Calculated properties

| Formula | Space group | System | Method | Remark | Result | measured |
|---|---|---|---|---|---|---|
| Cd8 Se1 Te7 | P3m1 | - | r2SCAN | - | cell parameter a 4.597 Å; length of lattice vector c 30.11 Å | - |
| Bi2 Ge1 Rh3 | Cm | Bi-site Pb (PbBi), 1/12 substitution | r2SCAN | - | cell parameter a 6.770 Å; length of lattice vector b 11.69 Å; length of lattice vector c 5.752 Å; average nearest-neighbor distance at the 5-coordinate dopant site 2.774 Å; atomic volume change ΔΩ/Ω0 -0.150 % | - |
| Ca-Ag-Zn compound CaAgZn4 | F-43m | neutral Zn vacancy defect (VZn), 24-site supercell | r²SCAN-L | doubtful | mean density of states in a window of roughly ±0.4 eV centred on EF 0.350 states/eV per atom | - |
| B1 C1 Co1 La1 | Cc | - | HLE17 | doubtful: the average over energy may be far from the value at the Fermi level itself, and can even change the other way | mean density of states in a window of roughly ±0.4 eV centred on EF 0.696 states/eV per atom | - |
| W-Ni compound W6Ni7 | R-3m | - | SevenNet-0 (machine-learned potential) | - | V/N 13.0 Å3/atom | - |
| Ti3In | Pm-3m | (111) surface, 7.1 Å film | PBEsol | - | theoretical E_gap 0.00 eV | - |
| Sr-Ni-Cu-Ga compound SrNiCu2Ga4 | R-3m | - | PBEsol | - | mean density of states in a window of roughly ±0.4 eV centred on EF 0.367 states/eV per atom | - |
| Pd2Si (palladium silicide) | P31m | Si-site Sb (SbSi) (site 2 of 2), 1/9 substitution | rMS-RPBEl | doubtful: it includes the strain energy of another functional's geometry | energy of substitution 0.66 eV | - |
| Mg-La-Pd-Al compound MgLaPd2Al | P4/nmm | (100) slab, 10.7 Å thick layer | MVS | - | mean density of states in a window of roughly ±0.2 eV centred on EF 0.564 states/eV per atom | - |
| W-Ni compound W7Ni6 | R-3m | (10-11) slab, 8.1 Å thick layer | vdW-DF3-opt1 | doubtful: it includes the strain energy of another functional's geometry | γ_surf 3.31 J/m^2 | - |
| SnSe2 (tin diselenide) | R-3m | two-dimensional structure, 1L nanosheet | MS-PBEl | - | electron affinity (EA) 4.98 eV | SnSe2 (P-3m1): electron affinity = 5.18 eV (n-type) |
| NiGaAlO4 | Imma | In substituting for Ga, 1 in 4 | DSH | not the ground state | theoretical maximum gap around the Fermi energy 4.774 eV; theoretical electronic gap between occupied and empty levels 4.774 eV; total spin magnetic moment of the cell 8 μ_B; largest local magnetic moment (spin contribution) 1.790 μ_B | - |
| Ba2CuO4 | Fmmm | - | PBEsol | - | V/N 14.5 Å3/atom | - |
| K2MnH6 | Fm-3m | (110) surface, 8.6 Å film | r²SCAN+rVV10 | - | largest local magnetic moment (spin contribution) 2.567 μ_B | - |
| lanthanum copper zinc silicide La2CuZnSi2 | P-6m2 | (11-20) slab, 4.2 Å thick layer | HSE06 | - | WF 3.13 eV | - |
| Mg4PtPdGe2 | - | (11-20) film, about 9 Å thick, with Hg for the outermost Mg | AM05 | - | WF 4.07 eV | - |